r²SCAN gives LuBeSn (space group P6_3/mmc) a shear modulus of 59.7 GPa and a Young's modulus of 144 GPa. r2SCAN+rVV10 gives titanium oxyfluoride (space group P4/mbm) a shear modulus of 70 GPa and a Young's modulus of 161 GPa. r²SCAN predicts that YCd3 (space group Fm-3m) has a shear modulus of 26 GPa and a Young's modulus of 68 GPa. r²SCAN predicts that TiVNi2Si2 (space group Pmn21) has a shear modulus of 106 GPa and a Young's modulus of 268 GPa. r²SCAN predicts that ReNiP (space group Pnma) has a shear modulus of 100 GPa and a Young's modulus of 266 GPa. r²SCAN predicts that Sc2IrIn8 (space group P4/mmm) has a shear modulus of 27.5 GPa and a Young's modulus of 74 GPa. r²SCAN predicts that InAlCm2O6 (space group P2_1/c) has a shear modulus of 81.3 GPa and a Young's modulus of 213 GPa. r²SCAN predicts that LaHg2 (space group P6/mmm) has a shear modulus of 24 GPa and a Young's modulus of 64 GPa. r²SCAN gives WCoGa8 (space group Pm-3m) a shear modulus of 61.9 GPa and a Young's modulus of 155 GPa. PBE gives CrMn2C2 (space group Pnma) a shear modulus of 168 GPa and a Young's modulus of 426 GPa. r2SCAN+rVV10 predicts that BiAl2AsO6 (space group R3) has a shear modulus of 37 GPa and a Young's modulus of 92 GPa. r²SCAN predicts that MgPd2Zn (space group P4/mmm) has a shear modulus of 53 GPa and a Young's modulus of 141 GPa. r²SCAN predicts that YbAgSb (space group Pnma) has a shear modulus of 27 GPa and a Young's modulus of 70 GPa. r²SCAN predicts that half-Heusler TiIrSb has a shear modulus of 71 GPa and a Young's modulus of 188 GPa. r²SCAN gives Nb2Be2Zn (space group P4/mbm) a shear modulus of 101 GPa and a Young's modulus of 252 GPa. r²SCAN gives GdTa4C5 (space group I4/m) a shear modulus of 196 GPa and a Young's modulus of 477 GPa.